Computed values

According to ωB97M-V//ωB97X-D3(BJ), gaseous WF5(OiPr) (name: pentafluoro(isopropoxo)tungsten) has a O 2p share of the orbital emptied by vertical ionization of 41 %, a C 2p share of the orbital emptied by vertical ionization of 32 %, a H 1s share of the orbital emptied by vertical ionization of 11 %, a F 2p share of the orbital emptied by vertical ionization of 9 %, a W 5d share of the orbital emptied by vertical ionization of 4 % and a root-mean-square radius of the orbital emptied by vertical ionization of 1.8 Å.

At the ωB97M-V//ωB97X-D3(BJ) level, gaseous MoO2H2 (name: dihydridodioxomolybdenum) shows a O 2p share of the orbital emptied by vertical ionization of 98 % and a root-mean-square radius of the orbital emptied by vertical ionization of 1.6 Å.

According to ωB97M-V//ωB97X-D3(BJ), gaseous TaF4(OH) (name: tetrafluoro(hydroxo)tantalum) has a O 2p share of the orbital emptied by vertical ionization of 82 %, a F 2p share of the orbital emptied by vertical ionization of 12 %, a Ta 5d share of the orbital emptied by vertical ionization of 4 % and a root-mean-square radius of the orbital emptied by vertical ionization of 1.3 Å.

At the ωB97M-V//ωB97X-D3(BJ) level, gaseous MoO2Cl2 (name: dichlorodioxomolybdenum) shows a O 2p share of the orbital emptied by vertical ionization of 96 % and a root-mean-square radius of the orbital emptied by vertical ionization of 1.6 Å.

At the ωB97M-V//ωB97X-D3(BJ) level, gaseous MnO2F (name: fluorodioxomanganese) (remark: a ground state's spin is unsure; spin-contaminated) shows a O 2p share of the orbital emptied by vertical ionization of 74 %, a Mn 3d share of the orbital emptied by vertical ionization of 18 %, a F 2p share of the orbital emptied by vertical ionization of 5 % and a root-mean-square radius of the orbital emptied by vertical ionization of 1.5 Å.

At the ωB97M-V//ωB97X-D3(BJ) level, gaseous Mg(OH)(OiPr) (name: hydroxo(isopropoxo)magnesium) shows a O 2p share of the orbital emptied by vertical ionization of 68 %, a H 1s share of the orbital emptied by vertical ionization of 15 %, a C 2p share of the orbital emptied by vertical ionization of 13 % and a root-mean-square radius of the orbital emptied by vertical ionization of 1.4 Å.

At the ωB97M-V//ωB97X-D3(BJ) level, gaseous iPrOH (name: isopropanol) shows a O 2p share of the orbital emptied by vertical ionization of 64 %, a C 2p share of the orbital emptied by vertical ionization of 19 %, a H 1s share of the orbital emptied by vertical ionization of 15 % and a root-mean-square radius of the orbital emptied by vertical ionization of 1.4 Å.

At the ωB97M-V//ωB97X-D3(BJ) level, gaseous Si(O)H2 (name: dihydridooxosilicon) shows a O 2p share of the orbital emptied by vertical ionization of 82 %, a H 1s share of the orbital emptied by vertical ionization of 16 % and a root-mean-square radius of the orbital emptied by vertical ionization of 1.3 Å.

According to ωB97M-V//ωB97X-D3(BJ), gaseous SbO(OH) (name: hydroxooxoantimony) has a O 2p share of the orbital emptied by vertical ionization of 90 % and a root-mean-square radius of the orbital emptied by vertical ionization of 1.4 Å.

At the ωB97M-V//ωB97X-D3(BJ) level, gaseous InO (name: indium monoxide) shows a O 2p share of the orbital emptied by vertical ionization of 49 %, a In 5s share of the orbital emptied by vertical ionization of 37 %, a In 5p share of the orbital emptied by vertical ionization of 10 % and a root-mean-square radius of the orbital emptied by vertical ionization of 1.9 Å.

At the ωB97M-V//ωB97X-D3(BJ) level, gaseous SiOCl2 (name: dichlorooxosilicon) shows a O 2p share of the orbital emptied by vertical ionization of 82 %, a Cl 3p share of the orbital emptied by vertical ionization of 12 % and a root-mean-square radius of the orbital emptied by vertical ionization of 1.4 Å.

According to ωB97M-V//ωB97X-D3(BJ), gaseous SO3 (name: sulfur trioxide) has a O 2p share of the orbital emptied by vertical ionization of 100 % and a root-mean-square radius of the orbital emptied by vertical ionization of 1.6 Å.

At the ωB97M-V//ωB97X-D3(BJ) level, gaseous nPrCOOH (name: butyric acid) shows a O 2p share of the orbital emptied by vertical ionization of 82 %, a C 2p share of the orbital emptied by vertical ionization of 12 % and a root-mean-square radius of the orbital emptied by vertical ionization of 1.4 Å.

According to ωB97M-V//ωB97X-D3(BJ), gaseous OEt (name: ethoxyl radical) (remark: a structure keeps a stray imaginary mode) has a O 2p share of the orbital emptied by vertical ionization of 77 %, a C 2p share of the orbital emptied by vertical ionization of 13 %, a H 1s share of the orbital emptied by vertical ionization of 7 % and a root-mean-square radius of the orbital emptied by vertical ionization of 1.3 Å.

At the ωB97M-V//ωB97X-D3(BJ) level, gaseous In(OiPr) (name: isopropoxoindium) shows a O 2p share of the orbital emptied by vertical ionization of 51 %, a In 5s share of the orbital emptied by vertical ionization of 22 %, a In 5p share of the orbital emptied by vertical ionization of 10 %, a C 2p share of the orbital emptied by vertical ionization of 8 %, a H 1s share of the orbital emptied by vertical ionization of 4 % and a root-mean-square radius of the orbital emptied by vertical ionization of 2.0 Å.

At the ωB97M-V//ωB97X-D3(BJ) level, gaseous B(OiPr)3 (name: triisopropoxyborane) shows a O 2p share of the orbital emptied by vertical ionization of 70 %, a C 2p share of the orbital emptied by vertical ionization of 20 %, a H 1s share of the orbital emptied by vertical ionization of 7 % and a root-mean-square radius of the orbital emptied by vertical ionization of 2.1 Å.

According to ωB97M-V//ωB97X-D3(BJ), gaseous GaCl2(OCH2CF3) (name: dichloro(2,2,2-trifluoroethoxo)gallium) has a O 2p share of the orbital emptied by vertical ionization of 73 %, a H 1s share of the orbital emptied by vertical ionization of 8 %, a Cl 3p share of the orbital emptied by vertical ionization of 7 %, a C 2p share of the orbital emptied by vertical ionization of 6 % and a root-mean-square radius of the orbital emptied by vertical ionization of 1.5 Å.

At the ωB97M-V//ωB97X-D3(BJ) level, gaseous GaCl2(OtBu) (name: (tert-butoxo)dichlorogallium) shows a O 2p share of the orbital emptied by vertical ionization of 61 %, a C 2p share of the orbital emptied by vertical ionization of 25 %, a H 1s share of the orbital emptied by vertical ionization of 4 % and a root-mean-square radius of the orbital emptied by vertical ionization of 1.6 Å.

At the ωB97M-V//ωB97X-D3(BJ) level, gaseous CF3OO (name: trifluoromethylperoxyl radical) shows a O 2p share of the orbital emptied by vertical ionization of 91 % and a root-mean-square radius of the orbital emptied by vertical ionization of 1.1 Å.

According to ωB97M-V//ωB97X-D3(BJ), gaseous GaMe(OH)2 (name: dihydroxo(methyl)gallium) has a O 2p share of the orbital emptied by vertical ionization of 45 %, a C 2p share of the orbital emptied by vertical ionization of 41 % and a root-mean-square radius of the orbital emptied by vertical ionization of 1.9 Å.

At the ωB97M-V//ωB97X-D3(BJ) level, gaseous Li(dmae) (name: (2-dimethylaminoethoxo)lithium) shows a O 2p share of the orbital emptied by vertical ionization of 79 %, a H 1s share of the orbital emptied by vertical ionization of 15 % and a root-mean-square radius of the orbital emptied by vertical ionization of 1.3 Å.

According to ωB97M-V//ωB97X-D3(BJ), gaseous TeOF2 (name: difluorooxotellurium) has a O 2p share of the orbital emptied by vertical ionization of 79 %, a F 2p share of the orbital emptied by vertical ionization of 8 %, a Te 5s share of the orbital emptied by vertical ionization of 5 %, a Te 5p share of the orbital emptied by vertical ionization of 5 % and a root-mean-square radius of the orbital emptied by vertical ionization of 1.4 Å.

At the ωB97M-V//ωB97X-D3(BJ) level, gaseous GaH2(OtBu) (name: (tert-butoxo)dihydridogallium) shows a O 2p share of the orbital emptied by vertical ionization of 64 %, a C 2p share of the orbital emptied by vertical ionization of 22 %, a Ga 4p share of the orbital emptied by vertical ionization of 5 % and a root-mean-square radius of the orbital emptied by vertical ionization of 1.5 Å.

At the ωB97M-V//ωB97X-D3(BJ) level, gaseous LaO(OH) (name: hydroxooxolanthanum) shows a O 2p share of the orbital emptied by vertical ionization of 78 %, a La 5d share of the orbital emptied by vertical ionization of 8 %, a La 5p share of the orbital emptied by vertical ionization of 4 %, a share of the orbital emptied by vertical ionization that lies outside the free atoms' occupied shells of 8 % and a root-mean-square radius of the orbital emptied by vertical ionization of 1.4 Å.

According to ωB97M-V//ωB97X-D3(BJ), gaseous PbO2 (name: lead dioxide) has a O 2p share of the orbital emptied by vertical ionization of 93 %, a Pb 6p share of the orbital emptied by vertical ionization of 4 % and a root-mean-square radius of the orbital emptied by vertical ionization of 1.3 Å.

According to ωB97M-V//ωB97X-D3(BJ), gaseous Hf(OMe)4(CO) (name: carbonyltetramethoxohafnium) has a O 2p share of the orbital emptied by vertical ionization of 79 %, a H 1s share of the orbital emptied by vertical ionization of 14 %, a C 2p share of the orbital emptied by vertical ionization of 6 % and a root-mean-square radius of the orbital emptied by vertical ionization of 2.3 Å.

At the ωB97M-V//ωB97X-D3(BJ) level, gaseous HfF4(thf) (name: tetrafluoro(tetrahydrofuran)hafnium) shows a O 2p share of the orbital emptied by vertical ionization of 60 %, a H 1s share of the orbital emptied by vertical ionization of 22 %, a C 2p share of the orbital emptied by vertical ionization of 14 % and a root-mean-square radius of the orbital emptied by vertical ionization of 1.6 Å.

According to ωB97M-V//ωB97X-D3(BJ), gaseous SiCl3(OiPr) (name: trichloro(isopropoxy)silane) has a O 2p share of the orbital emptied by vertical ionization of 51 %, a C 2p share of the orbital emptied by vertical ionization of 24 %, a Cl 3p share of the orbital emptied by vertical ionization of 18 % and a root-mean-square radius of the orbital emptied by vertical ionization of 1.9 Å.

According to ωB97M-V//ωB97X-D3(BJ), gaseous AlOBr (name: bromooxoaluminium) has a O 2p share of the orbital emptied by vertical ionization of 87 %, a Al 3p share of the orbital emptied by vertical ionization of 9 % and a root-mean-square radius of the orbital emptied by vertical ionization of 1.1 Å.

According to ωB97M-V//ωB97X-D3(BJ), gaseous Hf(OMe)4(AsH3) (name: (arsine)tetramethoxohafnium) has a O 2p share of the orbital emptied by vertical ionization of 54 %, a As 4p share of the orbital emptied by vertical ionization of 21 %, a H 1s share of the orbital emptied by vertical ionization of 13 %, a As 4s share of the orbital emptied by vertical ionization of 6 % and a root-mean-square radius of the orbital emptied by vertical ionization of 2.5 Å.

At the ωB97M-V//ωB97X-D3(BJ) level, gaseous Zr(OMe)4(CO) (name: carbonyltetramethoxozirconium) shows a O 2p share of the orbital emptied by vertical ionization of 79 %, a H 1s share of the orbital emptied by vertical ionization of 14 %, a C 2p share of the orbital emptied by vertical ionization of 6 % and a root-mean-square radius of the orbital emptied by vertical ionization of 2.3 Å.

At the ωB97M-V//ωB97X-D3(BJ) level, gaseous SbH2(OiPr) (name: dihydrido(isopropoxo)antimony) shows a O 2p share of the orbital emptied by vertical ionization of 63 %, a C 2p share of the orbital emptied by vertical ionization of 16 %, a H 1s share of the orbital emptied by vertical ionization of 14 % and a root-mean-square radius of the orbital emptied by vertical ionization of 1.7 Å.